Computed values

Compound & Case & Theory & Remark & Log10 of the reaction probability per collision (100 °C, high-pressure limit) & Log10 of the reaction probability per collision (200 °C, high-pressure limit) & Log10 of the reaction probability per collision (300 °C, high-pressure limit) & Log10 of the reaction probability per collision (400 °C, high-pressure limit) \\
\hline
gas-phase Rh(hfac)(CO) + HCl oxidative addition yielding RhH(hfac)Cl(CO) & hfac: hexafluoroacetylacetonate & transition-state theory with Eckart tunneling on ωB97M-V//ωB97X-D3(BJ) & this method missed its lab check on rates; in ωB97M-V at 300 °C it's limited by collisions, so only an upper bound; overstated, as the saddle lies below the reactants; may be far slower at low pressure & 0.0 & 0.0 & 0.0 & -0.1 \\
gas-phase protolysis B(CH3)3 + CH3C(O)OH → B(CH3)2(OC(CH3)(O)) + CH4 & - & transition-state theory with Eckart tunneling on ωB97M-V//ωB97X-D3(BJ) & this method missed its lab check on rates & -10.6 & -9.8 & -9.1 & -8.6 \\
gas-phase protolysis TaH3Cp2 + CH3SH → TaH2(CH3S)Cp2 + H2 & - & transition-state theory with Eckart tunneling on ωB97M-V//ωB97X-D3(BJ) & this method missed its lab check on rates & -23.5 & -19.6 & -17.1 & -15.2 \\
gas-phase silylation Rh(MeCp)(chd) + SiH4 → Rh(SiH3)(chd) + MeCpH & MeCpH: 1-methylcyclopentadiene, chd: 1,3-cyclohexadiene & transition-state theory with Eckart tunneling on ωB97M-V//ωB97X-D3(BJ) & not checked against measurements; part of the path wasn't followed, so the barrier may be higher; a far lower saddle may exist; another path may be far faster & -23.9 & -18.7 & -16.0 & -14.1 \\
homogeneous gas-phase addition reaction Nb((CH$_3$)$_3$CN)(N(CH$_3$)$_2$)3 + SiH$_2$Cl$_2$ → Nb(SiH$_2$ClNC(CH$_3$)$_3$)(N(CH$_3$)$_2$)3Cl & - & transition-state theory with Eckart tunneling on ωB97M-V//ωB97X-D3(BJ) & not checked against measurements; a far lower saddle may exist; overstated, as the saddle lies below the reactants; may be far slower at low pressure & -6.3 & -6.4 & -6.4 & -6.4 \\
gas-phase abstraction Ru(chd)(CO)3 + Br → Ru(cyclo[CH2CHCHCHCHCH])(CO)3 + HBr & chd: 1,3-cyclohexadiene & transition-state theory with Eckart tunneling on ωB97M-V//ωB97X-D3(BJ) & not checked against measurements; overstated, as the saddle lies below the reactants & -2.1 & -2.2 & -2.2 & -2.2 \\
gas-phase ligand exchange Ti(N(CH3)2)3Cp + AlH3 → TiH(N(CH3)2)3 + AlH2Cp & - & transition-state theory with Eckart tunneling on ωB97M-V//ωB97X-D3(BJ) & not checked against measurements & -7.2 & -6.8 & -6.5 & -6.2 \\
metathesis reaction PtCl2(CO)2 + In(CH3)3 → Pt(CH3)Cl(CO)2 + In(CH3)2Cl in the gas phase & - & transition-state theory with Eckart tunneling on ωB97M-V//ωB97X-D3(BJ) & not checked against measurements & -10.0 & -9.2 & -8.7 & -8.4 \\
homogeneous gas-phase protolytic reaction between PtF$_6$ and HCOOH producing Pt(HCOO)F$_5$ and HF & - & transition-state theory with Eckart tunneling on ωB97M-V//ωB97X-D3(BJ) & this method missed its lab check on rates; overstated, as the saddle lies below the reactants; strong spin-orbit coupling is left out & -0.7 & -1.2 & -1.5 & -1.6 \\
gas-phase protolysis Ti(N(CH3)2)3Cp + HCOOH → Ti(N(CH3)2)3(HCOO) + CpH & - & transition-state theory with Eckart tunneling on ωB97M-V//ωB97X-D3(BJ) & this method missed its lab check on rates; part of the path wasn't followed, so the barrier may be higher & -16.3 & -14.2 & -12.8 & -11.7 \\
homogeneous gas-phase protolytic reaction between Sn(CH$_3$O)(CH$_3$)$_3$ and CH$_3$OH producing Sn(CH$_3$O)$_2$(CH$_3$)$_2$ and CH$_4$ & - & transition-state theory with Eckart tunneling on ωB97M-V//ωB97X-D3(BJ) & this method missed its lab check on rates & -21.0 & -17.8 & -15.6 & -14.1 \\
the gas-phase protolysis Rh(C2H4)2Cp + PH3 → Rh(C2H4)2(PH2) + CpH & - & transition-state theory with Eckart tunneling on ωB97M-V//ωB97X-D3(BJ) & this method missed its lab check on rates & -25.1 & -20.9 & -18.0 & -16.0 \\
ligand-exchange pathway from MoI$_4$ + Zn(C$_2$H$_5$)$_2$ to Mo(C$_2$H$_5$)I$_3$ + Zn(C$_2$H$_5$)I in the gas phase & - & transition-state theory with Eckart tunneling on ωB97M-V//ωB97X-D3(BJ) & not checked against measurements; overstated, as the saddle lies below the reactants & -4.7 & -5.1 & -5.3 & -5.4 \\
gas-phase reaction Ru(dmpd)2 + C6H5OH → Ru(OC6H5)(dmpd) + Hdmpd & second reactant: a molecular model of a phenolic hydroxyl; surface modeled: an oxidised carbon mask, or a resist; Hdmpd: 2,4-dimethyl-1,3-pentadiene, dmpd: 2,4-dimethylpentadienyl & transition-state theory with Eckart tunneling on ωB97M-V//ωB97X-D3(BJ) & not checked against measurements; part of the path wasn't followed, so the barrier may be higher & -15.3 & -13.4 & -12.2 & -11.4 \\
gas-phase silylation Cu(P(CH3)3)(acac) + Si2H6 → Cu(P(CH3)3)(SiH3) + SiH3OC(CH3)(CHC(CH3)(O)) & acac: acetylacetonate & transition-state theory with Eckart tunneling on ωB97M-V//ωB97X-D3(BJ) & not checked against measurements & -15.3 & -13.5 & -12.2 & -11.4 \\
ligand-exchange pathway from CoCl$_2$ + Si$_2$H$_6$ to CoHCl + SiH$_3$SiH$_2$Cl in the gas phase & - & transition-state theory with Eckart tunneling on ωB97M-V//ωB97X-D3(BJ) & not checked against measurements & -12.5 & -10.7 & -9.6 & -8.8 \\
the gas-phase oxidative addition Rh(C2H4)(acac) + HF → RhH(C2H4)(acac)F & acac: acetylacetonate & transition-state theory with Eckart tunneling on ωB97M-V//ωB97X-D3(BJ) & this method missed its lab check on rates; may be far slower at low pressure & -6.1 & -5.7 & -5.4 & -5.2 \\
ligand-exchange pathway from MoF$_6$ + GeH$_4$ to MoHF$_5$ + GeH$_3$F in the gas phase & - & transition-state theory with Eckart tunneling on ωB97M-V//ωB97X-D3(BJ) & not checked against measurements & -19.5 & -16.1 & -13.9 & -12.3 \\
homogeneous gas-phase protolytic reaction between Al(CH$_3$)$_2$(OH) and H$_2$O producing Al(CH$_3$)(OH)$_2$ and CH$_4$ & - & transition-state theory with Eckart tunneling on ωB97M-V//ωB97X-D3(BJ) & this method missed its lab check on rates; overstated, as the saddle lies below the reactants & -3.9 & -4.0 & -4.1 & -4.1 \\
the gas-phase protolysis TiCpCl3 + CH3OH → Ti(CH3O)Cl3 + CpH & - & transition-state theory with Eckart tunneling on ωB97M-V//ωB97X-D3(BJ) & this method missed its lab check on rates; part of the path wasn't followed, so the barrier may be higher & -20.6 & -17.6 & -15.6 & -14.1 \\
the gas-phase ligand exchange Ni(CH2CHCH2)Cp + Al(C2H5)3 → Ni(C2H5)Cp + Al(CH2CHCH2)(C2H5)2 & - & transition-state theory with Eckart tunneling on ωB97M-V//ωB97X-D3(BJ) & not checked against measurements; spin-contaminated; another path may be far faster & -17.5 & -15.2 & -13.6 & -12.5 \\
homogeneous gas-phase protolytic reaction between SiHCl(CH$_3$)$_2$ and H$_2$ producing SiH$_2$ClCH$_3$ and CH$_4$ & - & transition-state theory with Eckart tunneling on ωB97M-V//ωB97X-D3(BJ) & this method missed its lab check on rates & -42.5 & -34.4 & -29.1 & -25.3 \\
the gas-phase protolysis RhClI2 + HI → RhI3 + HCl & - & transition-state theory with Eckart tunneling on ωB97M-V//ωB97X-D3(BJ) & this method missed its lab check on rates; a ground state's spin is unsure; overstated, as the saddle lies below the reactants & -0.5 & -1.2 & -1.7 & -2.0 \\
gas-phase ligand exchange Ti(N(CH3)2)2Cl2 + Al(CH3)3 → Ti(N(CH3)2)2(CH3)Cl + Al(CH3)2Cl & - & transition-state theory with Eckart tunneling on ωB97M-V//ωB97X-D3(BJ) & not checked against measurements; overstated, as the saddle lies below the reactants & -4.6 & -5.0 & -5.3 & -5.4 \\